First-principles data

Calculations on interstitial Cu in wurtzite GaN (space group P63mc) (in its lowest form at each charge) with DD-r2SCAN (remark: not checked against measurements) yield a lowest principal value of the elastic dipole (positive if it expands the crystal) (charge +1, Fermi level at the valence band top) of 11.1 eV, a middle principal value of the elastic dipole (positive if it expands the crystal) (charge +1, Fermi level at the valence band top) of 15.1 eV and a highest principal value of the elastic dipole (positive if it expands the crystal) (charge +1, Fermi level at the valence band top) of 15.1 eV.

With HISS, we obtain for interstitial H in amorphous InGaZnO4 of low density (4.75 g/cm³) (168-atom sample no. 4) (remark: a learned potential made the glass; not checked against measurements) a transition level below conduction band (+1/-1, between each charge's most stable site, counting only the hydride at -1) of -0.15 eV and a transition level below conduction band (+1/-1, between each charge's most stable site) of -0.01 eV.

With rev-vdW-DF2//r2SCAN+rVV10, we obtain for the reaction CH3* + H* → CH4(g) (recombinative desorption) at two bonded surface atoms (Si-CH3 and Si-H) on otherwise H-covered Si(110) (1.25 nm² cell) (remark: not checked against measurements) a reaction energy (to the separated products) of 1.73 eV, a reaction energy (to the adsorbed products, before desorption) of 1.58 eV and a desorption energy of the gaseous product of 0.16 eV.

Calculations on an O atom (bonded to 3 Zn; to 1 In and 3 Zn without the defect; 3.03 Å from the defect) at an O vacancy (charge 0; the missing O was bonded to 3 In and 1 Zn; nearest metals Zn at 1.8 Å, In at 2.0 Å, In at 2.5 Å, In at 2.7 Å and Zn at 2.8 Å) in amorphous In-Zn-O with In:Zn = 1:1 with DFT-r2SCAN (remark: such values missed their lab check; a learned potential made the glass) yield a quadrupole coupling C_Q of ¹⁷O of 2.30 MHz and a field-gradient asymmetry η of 0.88.